Simulation summary

Crystal & Symmetry & System & Theory & Remark & Result \\
\hline
ZrSiO$_4$ & I4$_1$/amd, #141 & ε$_{biax}$ = +3% in the (110) plane & r2SCAN+D3(BJ) & - & E$_{strain}$ 19.41 meV/atom; mean in-plane stress σ$_∥$ (positive = tensile) 9.346 GPa \\
cesium bismuth fluoride CsBi$_2$F$_7$ & Cmmm, #65 & ε_[001] = +0.75%, uniaxial & SOGGA & - & E$_{strain}$ 0.263 meV/atom; uniaxial stress (+ tensile, − compressive) 0.977 GPa \\
lithium copper bismuth sulfide LiCu$_2$BiS$_4$ & I$\bar{4}$2m, #121 & ε$_{biax}$ = -0.75% in the (001) plane & PET-MAD-S 1.6 (machine-learned potential) & - & E$_{strain}$ 0.371 meV/atom; mean in-plane stress σ$_∥$ (positive = tensile) -0.377 GPa \\
hcp Al & P63/mmc & +1.6% uniaxial strain along [0001], other dimensions held & DFT-HSE06 & doubtful & E$_{strain}$ 2.027 meV/atom \\
ordered Ga$_{0.5}$Al$_{0.5}$N & P4/nmm, #129 & +1.5% [110]/[001] shear strain & DFT-PBEsol & - & E$_{strain}$ 1.570 meV/atom; shear stress τ 3.784 GPa \\
BaB$_2$GeO$_6$ & R$\bar{3}$, #148 & ε_[0001] = +1.5%, uniaxial & r2SCAN+D3(BJ) & - & E$_{strain}$ 0.637 meV/atom; uniaxial stress (+ tensile, − compressive) 1.165 GPa \\
cubic perovskite CsCaBr$_3$ & - & +1% uniaxial deformation along [001], cell otherwise fixed & DFT-PBEsol & - & E$_{strain}$ 0.461 meV/atom; uniaxial stress (+ tensile, − compressive) 0.473 GPa \\
BeZnTe2 & P-4m2 & -0.8% uniaxial strain along [110] & DFT-r2SCAN & - & E$_{strain}$ 0.312 meV/atom; uniaxial stress (+ tensile, − compressive) -0.478 GPa \\